Simulation summary

quartz (SiO2) (P3221), Au-for-Si substitution (Au(Si)), charge +1, spin 1, about C1 symmetry, nucleus: O with 2 Si at 1.60 to 1.63 Å, 4.17 Å from the atom with the most spin
functional: HSE06
atomic p spin population ρp (PAW sphere): 0.044 electrons